Calculated properties

HfN [Fm-3m], I trapped at a vacancy of N, I next to 6 Hf and 12 N by r²SCAN → lowest of the three local vibrational mode energies of I (host atoms fixed) 29 meV, second-lowest of the three local vibrational mode energies of I (host atoms fixed) 29 meV, highest I vibrational frequency ħω in the rigid-lattice approximation 29 meV
TiSi (titanium silicide) [Pnma, no. 62], interstitial I (I_i), another low site, I takes a site of Si and pushes that atom out, I next to 7 Ti and 3 Si, host Si displaced off the lattice sites, 0.24 Å from the nearest ideal Si site by r²SCAN → lowest of the three local vibrational mode energies of I (host atoms fixed) 20 meV, second-lowest of the three local vibrational mode energies of I (host atoms fixed) 22 meV, highest I vibrational frequency ħω in the rigid-lattice approximation 23 meV